First-principles data

PET-OMATPES, in a cluster expansion on structures that the potential relaxed and DFT didn't gives MnRh2Se4 in Fd-3m, #227 (pair: Mn Rh) (remark: or higher) a complete disordering temperature (MLIP-based cluster expansion) of 4000 K.